DFT results

formula & space group & functional & result \\
\hline
HfIr$_{3}$Al$_{2}$ & P4/mmm, tetragonal & DFT-r2SCAN & N(E$_{F}$) including spin-orbit coupling 0.23 per eV per atom; E$_{coh}$ with spin-orbit coupling 6.43 eV atom⁻¹ \\
RbLiZnPo2 & I-4m2 & r²SCAN+rVV10 & volume 31.2 Å³ per atom \\
Ba2RhHfO6 & Fm-3m & DFT-r2SCAN & reflectivity (450 nm) 16 %; reflectivity (550 nm) 15 %; reflectivity (633 nm) 18 %; reflectivity (650 nm) 17 % \\
Sr$_{5}$Fe$_{3}$F$_{19}$ & Cc, monoclinic & r²SCAN+U & mean net atomic charge of Sr from Bader analysis 1.75 e; mean net atomic charge of Fe from Bader analysis 2.13 e; mean net atomic charge of F from Bader analysis -0.80 e \\
TaIrCuGa & F-43m, cubic & DFT-r2SCAN & mean net atomic charge of Ta from Bader analysis 1.42 e; mean net atomic charge of Ir from Bader analysis -1.68 e; mean net atomic charge of Cu from Bader analysis -0.10 e; mean net atomic charge of Ga from Bader analysis 0.36 e \\
Sr$_{4}$Ru$_{6}$O$_{18}$F & I23, cubic & DFT-r2SCAN & magnitude of the Ru quadrupole coupling constant 48.1 MHz; max. NQR freq. (Ru) 14.4 MHz; V$_{zz}$ at the F nucleus 0.00 ×10²¹ V/m² \\
ZnCrO$_{4}$ & Cmcm, orthorhombic & DFT-r2SCAN & zinc 3d occupation number per atom 9.9; band center ε_3d − E$_{VBM}$ of occupied Zn states -4.36 eV; chromium 3d occupation number per atom 3.9; band center ε_3d − E$_{VBM}$ of occupied Cr states -4.00 eV; oxygen 2p occupation number per atom 4.8; band center ε_2p − E$_{VBM}$ of occupied O states -2.72 eV \\
LiSrP$_{3}$O$_{9}$ & P-1, triclinic & DFT-r2SCAN & shear modulus G 31.6 GPa; Young's modulus (Y) 78.3 GPa; Poisson's ratio 0.24; theoretical density 3.14 g/cm³; bulk modulus 43.6 GPa; A$_{U}$ 1.7 \\
BaSr$_{2}$Y$_{6}$O$_{12}$ & P-6, hexagonal & DFT-r2SCAN & in-plane (ab) hole effective mass 10 m_0; effective mass of holes in the c direction 4.8 m_0 \\
ScPSe3S & P-1 & r²SCAN+rVV10 & density of states effective mass of holes 3.0 m_0; 300 K effective density of valence-band states N$_{V}$ 1.3e+20 cm⁻³; energy offset between the first and second valence bands 0.01 eV \\
PbCdO$_{3}$ & R-3, rhombohedral & r²SCAN shifted to the HSE06 gap & ordinary index n$_{o}$ at 589 nm (E ⊥ c) 2.69; n (E ∥ c, λ = 589 nm) 2.54 \\
Pr$_{3}$ReO$_{8}$ & P2$_{1}$/c, monoclinic & DFT-r2SCAN & mean Pr Bader volume 16.7 Å³; mean Re Bader volume 8.6 Å³; mean O Bader volume 13.2 Å³ \\
ScRuZn & Imma, orthorhombic & DFT-r2SCAN & reflectivity (450 nm) 54 %; reflectivity (550 nm) 58 %; reflectivity (633 nm) 60 %; reflectivity (650 nm) 61 % \\
CsGd$_{2}$CuSe$_{3}$S & Cmcm, orthorhombic & r²SCAN+rVV10 & mean net atomic charge of Cs from Bader analysis 0.77 e; mean net atomic charge of Gd from Bader analysis 1.86 e; mean net atomic charge of Cu from Bader analysis 0.40 e; mean net atomic charge of Se from Bader analysis -1.24 e; mean net atomic charge of S from Bader analysis -1.18 e \\
Rb$_{2}$ScNp$_{3}$O$_{12}$ & C2/m, monoclinic & r²SCAN+U & E$_{form}$ -2.85 eV atom⁻¹ \\
Y3O2(SeO3)2Cl & Pnma & DFT-r2SCAN & convex hull distance ΔE$_{hull}$ 0.0 meV/atom; E$_{coh}$ per atom 5.55 eV atom⁻¹; theoretical density 4.40 g/cm³ \\
KSrPSe4 & P21/m & r²SCAN+rVV10 & convex hull distance ΔE$_{hull}$ 0.0 meV/atom; E$_{coh}$ per atom 3.63 eV atom⁻¹; theoretical density 3.86 g/cm³ \\
Ag$_{3}$Cd$_{2}$RuO$_{6}$ & C2/m, monoclinic & DFT-r2SCAN & oxygen 2p occupation number per atom 5.1; band center ε_2p − E$_{VBM}$ of occupied O states -3.22 eV \\
KLi$_{2}$SiF$_{8}$ & P-1, triclinic & DFT-r2SCAN & volume 12.2 Å³ per atom \\
Rb$_{3}$I$_{2}$Cl & P-3m1, trigonal & r²SCAN + spin-orbit coupling & valence-band spin-splitting energy 0.00 meV; α (VB spin splitting) 0.00 eV Å; spin-splitting energy ΔE (CB) 0.00 meV; linear spin-splitting coefficient of the conduction band 0.00 eV Å \\
W$_{3}$Mo$_{4}$Cr & P4/mmm, tetragonal & DFT-r2SCAN & N(E$_{F}$) including spin-orbit coupling 0.50 per eV per atom \\
ScMg$_{2}$Zn$_{6}$ & P6/mmm, hexagonal & DFT-r2SCAN & reflectivity (450 nm) 63 %; reflectivity (550 nm) 70 %; reflectivity (633 nm) 76 %; reflectivity (650 nm) 76 % \\
YAuZn & Pnma & DFT-r2SCAN & hyperbolic bandwidth 0.00 eV; average imaginary part of the interband relative permittivity (800–2500 nm) 43 \\
Ti$_{5}$MoIr$_{4}$ & P4/mmm, tetragonal & DFT-r2SCAN & titanium 3d occupation number per atom 2.8; centre of gravity of the occupied Ti 3d states with respect to the Fermi energy -2.84 eV; molybdenum 4d occupation number per atom 5.5; centre of gravity of the occupied Mo 4d states with respect to the Fermi energy -1.92 eV; iridium 5d occupation number per atom 8.0; centre of gravity of the occupied Ir 5d states with respect to the Fermi energy -3.89 eV \\